With PBEsol ΔSCF on r²SCAN+rVV10 geometries, we obtain for a surface W atom (bonded to H and 10 W, and to 2 C of the adsorbate; 0.1 Å above the adsorbate-free surface's top heavy atom) beside intact adsorbed butanal on bare W(110) surface (coverage 0.88 per nm²) (remark: its lab check passed, but had no case like this) a W 4f7/2 core-level binding energy (CLBE, Fermi-level reference, aligned to one measured peak) of 31.39 eV and a W 4f7/2 chemical shift referenced to the substrate's own W 4f7/2 line of 0.00 eV.